Crystal & Functional & Remark & Result \\
\hline
a-Si0.61Al0.24Ca0.15O1.346N0.256 & r2SCAN+rVV10 & a learned potential made the glass & c_v (harmonic, 100 K) 0.253 J/g·K; c_v (harmonic, 150 K) 0.407 J/g·K; c_v (harmonic, 200 K) 0.537 J/g·K; c_v (harmonic, 250 K) 0.645 J/g·K; c_v (harmonic, 300 K) 0.735 J/g·K; c_v (harmonic, 400 K) 0.867 J/g·K \\
amorphous Ca40Zr40Cu20 & r²SCAN & a learned potential made the glass; the alloy has partly unmixed & c_v (harmonic, 500 K) 0.378 J/g·K; c_v (harmonic, 600 K) 0.379 J/g·K \\
amorphous 47.1Ta2O5·44.1SiO2·8.8TeO2 & r2SCAN+rVV10 & a learned potential made the glass & c_v (harmonic, 100 K) 0.144 J/g·K; c_v (harmonic, 150 K) 0.212 J/g·K; c_v (harmonic, 200 K) 0.266 J/g·K; c_v (harmonic, 250 K) 0.308 J/g·K; c_v (harmonic, 300 K) 0.342 J/g·K; c_v (harmonic, 400 K) 0.388 J/g·K \\
amorphous 64HfO2·22SiO2·14ZrO2 & r2SCAN+rVV10 & a learned potential made the glass & c_v (harmonic, 500 K) 0.394 J/g·K; c_v (harmonic, 600 K) 0.409 J/g·K \\
a-In5Ge23Te72 & r2SCAN+rVV10 & a learned potential made the glass & c_v (harmonic, 500 K) 0.216 J/g·K; c_v (harmonic, 600 K) 0.217 J/g·K \\
amorphous 88.3SiO2·11.7Li2O & r2SCAN+rVV10 & a learned potential made the glass & c_v (harmonic, 100 K) 0.285 J/g·K; c_v (harmonic, 150 K) 0.452 J/g·K; c_v (harmonic, 200 K) 0.592 J/g·K; c_v (harmonic, 250 K) 0.708 J/g·K; c_v (harmonic, 300 K) 0.804 J/g·K; c_v (harmonic, 400 K) 0.950 J/g·K \\
a-As47Se53 & r2SCAN+rVV10 & a learned potential made the glass & c_v (harmonic, 500 K) 0.317 J/g·K; c_v (harmonic, 600 K) 0.319 J/g·K \\
amorphous Ge40As13S31Te16 & r2SCAN+rVV10 & a learned potential made the glass & c_v (harmonic, 100 K) 0.227 J/g·K; c_v (harmonic, 150 K) 0.280 J/g·K; c_v (harmonic, 200 K) 0.309 J/g·K; c_v (harmonic, 250 K) 0.325 J/g·K; c_v (harmonic, 300 K) 0.335 J/g·K; c_v (harmonic, 400 K) 0.346 J/g·K \\
amorphous Sn5Se95 & r2SCAN+rVV10 & a learned potential made the glass & c_v (harmonic, 500 K) 0.303 J/g·K; c_v (harmonic, 600 K) 0.304 J/g·K \\
a-Si0.66Zr0.22Al0.12O0.496N0.963 & r2SCAN+rVV10 & a learned potential made the glass & c_v (harmonic, 100 K) 0.179 J/g·K; c_v (harmonic, 150 K) 0.305 J/g·K; c_v (harmonic, 200 K) 0.417 J/g·K; c_v (harmonic, 250 K) 0.512 J/g·K; c_v (harmonic, 300 K) 0.590 J/g·K; c_v (harmonic, 400 K) 0.704 J/g·K \\
a-Si46C46H8 (at.%, 2.660 g/cm3) & r2SCAN+rVV10 & a learned potential made the glass & c_v (harmonic, 500 K) 1.05 J/g·K; c_v (harmonic, 600 K) 1.12 J/g·K \\
amorphous 93HfO2·7PbO & r2SCAN+rVV10 & a learned potential made the glass & c_v (harmonic, 100 K) 0.116 J/g·K; c_v (harmonic, 150 K) 0.169 J/g·K; c_v (harmonic, 200 K) 0.211 J/g·K; c_v (harmonic, 250 K) 0.242 J/g·K; c_v (harmonic, 300 K) 0.265 J/g·K; c_v (harmonic, 400 K) 0.294 J/g·K \\
amorphous 81.7ZrO2·18.3Y2O3 & r2SCAN+rVV10 & a learned potential made the glass & c_v (harmonic, 500 K) 0.533 J/g·K; c_v (harmonic, 600 K) 0.550 J/g·K \\
amorphous Ni54Co27Zr19 & r²SCAN & a learned potential made the glass & c_v (harmonic, 500 K) 0.374 J/g·K; c_v (harmonic, 600 K) 0.377 J/g·K \\
a-In6Ge5Se89 & r2SCAN+rVV10 & a learned potential made the glass & c_v (harmonic, 100 K) 0.224 J/g·K; c_v (harmonic, 150 K) 0.262 J/g·K; c_v (harmonic, 200 K) 0.280 J/g·K; c_v (harmonic, 250 K) 0.289 J/g·K; c_v (harmonic, 300 K) 0.295 J/g·K; c_v (harmonic, 400 K) 0.301 J/g·K \\
a-Ge34Te53Se13 & r2SCAN+rVV10 & a learned potential made the glass & c_v (harmonic, 100 K) 0.187 J/g·K; c_v (harmonic, 150 K) 0.213 J/g·K; c_v (harmonic, 200 K) 0.225 J/g·K; c_v (harmonic, 250 K) 0.231 J/g·K; c_v (harmonic, 300 K) 0.235 J/g·K; c_v (harmonic, 400 K) 0.238 J/g·K \\
amorphous Al63Zr27Hf10 oxide & r2SCAN+rVV10 & a learned potential made the glass & c_v (harmonic, 100 K) 0.173 J/g·K; c_v (harmonic, 150 K) 0.291 J/g·K; c_v (harmonic, 200 K) 0.392 J/g·K; c_v (harmonic, 250 K) 0.472 J/g·K; c_v (harmonic, 300 K) 0.533 J/g·K; c_v (harmonic, 400 K) 0.616 J/g·K \\
amorphous 70.1SiO2·19.5K2O·10.4Na2O & r2SCAN+rVV10 & a learned potential made the glass; the cells have voids & c_v (harmonic, 500 K) 0.934 J/g·K; c_v (harmonic, 600 K) 0.980 J/g·K \\
amorphous Fe57Ta20B23 alloy & r²SCAN & a learned potential made the glass & c_v (harmonic, 100 K) 0.165 J/g·K; c_v (harmonic, 150 K) 0.224 J/g·K; c_v (harmonic, 200 K) 0.261 J/g·K; c_v (harmonic, 250 K) 0.284 J/g·K; c_v (harmonic, 300 K) 0.300 J/g·K; c_v (harmonic, 400 K) 0.319 J/g·K \\
amorphous Mo67Si33 & r²SCAN & a learned potential made the glass; some cells are partly ordered & c_v (harmonic, 500 K) 0.325 J/g·K; c_v (harmonic, 600 K) 0.329 J/g·K \\
amorphous Ta82Zr18 oxide & r2SCAN+rVV10 & a learned potential made the glass & c_v (harmonic, 100 K) 0.133 J/g·K; c_v (harmonic, 150 K) 0.196 J/g·K; c_v (harmonic, 200 K) 0.245 J/g·K; c_v (harmonic, 250 K) 0.281 J/g·K; c_v (harmonic, 300 K) 0.309 J/g·K; c_v (harmonic, 400 K) 0.346 J/g·K \\
Si-Sr-Al-O-N glass (cation ratio Si:Sr:Al = 70:24:6, N/(N+O) = 0.68) & r2SCAN+rVV10 & a learned potential made the glass & c_v (harmonic, 500 K) 0.754 J/g·K; c_v (harmonic, 600 K) 0.799 J/g·K \\
a-Ge21Si18S61 & r2SCAN+rVV10 & a learned potential made the glass & c_v (harmonic, 100 K) 0.297 J/g·K; c_v (harmonic, 150 K) 0.395 J/g·K; c_v (harmonic, 200 K) 0.462 J/g·K; c_v (harmonic, 250 K) 0.506 J/g·K; c_v (harmonic, 300 K) 0.535 J/g·K; c_v (harmonic, 400 K) 0.570 J/g·K \\
a-(HfO2)0.1(TeO2)0.9 & r2SCAN+rVV10 & a learned potential made the glass & c_v (harmonic, 100 K) 0.176 J/g·K; c_v (harmonic, 150 K) 0.243 J/g·K; c_v (harmonic, 200 K) 0.292 J/g·K; c_v (harmonic, 250 K) 0.329 J/g·K; c_v (harmonic, 300 K) 0.355 J/g·K; c_v (harmonic, 400 K) 0.390 J/g·K \\
a-C95H5 (at.%, 3.186 g/cm3) & r2SCAN+rVV10 & a learned potential made the glass; the glass is under strong stress & c_v (harmonic, 500 K) 1.21 J/g·K; c_v (harmonic, 600 K) 1.41 J/g·K \\
a-Si44C26O6H24 (2.116 g/cm3) & r2SCAN+rVV10 & a learned potential made the glass & c_v (harmonic, 500 K) 1.11 J/g·K; c_v (harmonic, 600 K) 1.19 J/g·K \\
amorphous Ti62Nb23La10Zr5 oxide & r2SCAN+rVV10 & a learned potential made the glass & c_v (harmonic, 100 K) 0.211 J/g·K; c_v (harmonic, 150 K) 0.331 J/g·K; c_v (harmonic, 200 K) 0.425 J/g·K; c_v (harmonic, 250 K) 0.496 J/g·K; c_v (harmonic, 300 K) 0.549 J/g·K; c_v (harmonic, 400 K) 0.617 J/g·K \\
amorphous 74SiO2·26SrO & r2SCAN+rVV10 & a learned potential made the glass & c_v (harmonic, 500 K) 0.776 J/g·K; c_v (harmonic, 600 K) 0.821 J/g·K \\
a-As13Se87 & r2SCAN+rVV10 & a learned potential made the glass & c_v (harmonic, 100 K) 0.230 J/g·K; c_v (harmonic, 150 K) 0.269 J/g·K; c_v (harmonic, 200 K) 0.287 J/g·K; c_v (harmonic, 250 K) 0.297 J/g·K; c_v (harmonic, 300 K) 0.303 J/g·K; c_v (harmonic, 400 K) 0.310 J/g·K \\
a-Zr0.57Al0.27Y0.16O1.53N0.17 & r2SCAN+rVV10 & a learned potential made the glass & c_v (harmonic, 100 K) 0.182 J/g·K; c_v (harmonic, 150 K) 0.292 J/g·K; c_v (harmonic, 200 K) 0.379 J/g·K; c_v (harmonic, 250 K) 0.445 J/g·K; c_v (harmonic, 300 K) 0.494 J/g·K; c_v (harmonic, 400 K) 0.556 J/g·K \\
amorphous 40.8Ta2O5·59.2PbO & r2SCAN+rVV10 & a learned potential made the glass & c_v (harmonic, 500 K) 0.291 J/g·K; c_v (harmonic, 600 K) 0.300 J/g·K \\
amorphous 19.5Ga2O3·37.6SnO2·14.8In2O3·28.2ZnO & r2SCAN+rVV10 & a learned potential made the glass & c_v (harmonic, 100 K) 0.181 J/g·K; c_v (harmonic, 150 K) 0.266 J/g·K; c_v (harmonic, 200 K) 0.331 J/g·K; c_v (harmonic, 250 K) 0.379 J/g·K; c_v (harmonic, 300 K) 0.414 J/g·K; c_v (harmonic, 400 K) 0.459 J/g·K \\